DFT results

GGA-PBEsol run on Al3Ni2 (P-3m1), Co in an interstitial position (remark: it's magnetic in only some functionals) finished: Co defect site moment along the supercell's total magnetic moment = 0.00 μB
r2SCAN+rVV10 run on (111) slab in vacuum with 5 cation layers cleaved from bulk cubic ZrO2 (space group P-43m), at -1.5% biaxial strain, bare, held to its symmetry (remark: not checked against measurements; keeps its phase only while its symmetry is held) finished: surface stress f along the 7.11 Å cell axis (f > 0 for tension) = 5.38 N/m, surface stress ⊥ 7.11 Å cell edge (+ tensile, − compressive) = 5.37 N/m, absolute value of the shear surface stress τ_xy with x parallel to the 7.11 Å lattice vector = 0.01 N/m
transition-state theory on optB88-vdW//r2SCAN+rVV10 run on clean Co(0001), ethanol adsorbed, cell footprint 0.84 nm² (remark: not checked against measurements) finished: E_a(molecular desorption, 250 °C) in the Arrhenius rate law = 0.59 eV, decadic logarithm of the molecular desorption rate constant in s⁻¹ at 150 °C = 9.0, decadic logarithm of the molecular desorption rate constant in s⁻¹ at 250 °C = 10.4, decadic logarithm of the molecular desorption rate constant in s⁻¹ at 350 °C = 11.3, decadic logarithm of the molecular desorption rate constant in s⁻¹ at 450 °C = 11.9
r²SCAN run on an O vacancy in amorphous In-Zn oxide (In:Zn = 2:1), 168-atom sample no. 8 (remark: a learned potential made the glass; not checked against measurements; corrected for the glass's own relaxation) finished: minimax barrier for long-range diffusion starting at the lowest-energy site, charge state +2 = 1.66 eV